r²SCAN run on CoMnTa4 (#97) finished: plasma frequency = 3.22 eV, RMS Fermi velocity = 2.65 ×10⁵ m/s, ρ0λ product = 13.7 ×10⁻¹⁶ Ω m², minimum plasma frequency = 3.02 eV, maximum Drude plasma frequency = 3.60 eV, electrical resistivity times electron mean free path (ρ·λ) for transport along the best axis = 10.9 ×10⁻¹⁶ Ω m²
r²SCAN run on AgGeIO6 (#163) finished: mean atomic volume = 12.9 Å³/atom
r²SCAN run on Os2GdCP (#63) finished: C11 = 292 GPa, C12 = 165 GPa, C13 = 153 GPa, C22 = 433 GPa, C23 = 153 GPa, C33 = 394 GPa
r²SCAN run on Ga4Pt3IrCa2 (#115) finished: R at λ = 450 nm = 58 %, R at λ = 550 nm = 62 %, R at λ = 633 nm = 61 %, R at λ = 650 nm = 61 %
r²SCAN run on AgNi4La2P3 (#115) finished: ρλ product along the least favorable axis = 50.5 ×10⁻¹⁶ Ω m²
r²SCAN shifted to the HSE06 gap run on AlF3 (#129) finished: E_onset (direct absorption, α = 1/μm) = 10.79 eV, calculated offset of the absorption onset above the band gap = 0.76 eV, E_onset (direct absorption, α = 10/μm) = 11.28 eV, optical absorption coefficient for vertical transitions at a wavelength of 589 nm = 0.00 per μm, ideal solar cell efficiency η (thickness L = 0.5 μm, direct absorption) = 0.0 %
r²SCAN run on PdNi2CoN (#123) finished: Co-site Vzz = -2.17 ×10²¹ V/m², asymmetry parameter η of the Co EFG tensor = 0.00, abs(CQ) for Co = 22.0 MHz, highest pure quadrupole resonance frequency of cobalt = 4.72 MHz, Ni-site Vzz = -2.38 ×10²¹ V/m², asymmetry parameter η of the Ni EFG tensor = 0.49
r²SCAN + spin-orbit coupling run on AgMoO6P (#14) finished: VB spin splitting = 0.00 meV, valence-band linear Rashba/Dresselhaus spin-splitting coefficient = 0.00 eV Å, CB spin splitting = 0.00 meV, spin-splitting parameter α of the conduction band = 0.00 eV Å